DFT results

## BiScCl6 in C2, #5
r2SCAN+rVV10 results
formation energy per atom: -1.85 eV atom⁻¹